* β-silicon nitride (P6_3/m), phosphorus–hydrogen defect pair (P_Si–H_i), net spin 0 μB at charge +2 and 1 μB at charge +1, in a metastable form at charge +2: HISS + one-dimensional multiphonon theory with HSE06 coupling (remark: a lower electronic state was found; it has rearranged away from the named sites; one charge is never the lowest (negative U); the pair isn't bound at some charges; the carrier changes its orbital on the way; one vibration describes it poorly; such values missed their lab check badly, and real capture can be far faster) direct multiphonon hole capture cross-section at 300 K, charge state +1 2.3e-21 cm²
* m-hafnium oxide, indium replacing hafnium (In_Hf), net spin 1 μB at charge 0 and 0 μB at charge -1: r2SCAN + one-dimensional multiphonon theory with HSE06 coupling (remark: the same atoms are lower as another defect; depends on the cell's size; the host also self-traps holes; from an extrapolated curve; near or past the s-wave limit, so it only shows fast capture; such values missed their lab check badly, and real capture can be far faster) direct multiphonon hole capture cross-section at 300 K, charge state -1 3.1e-14 cm²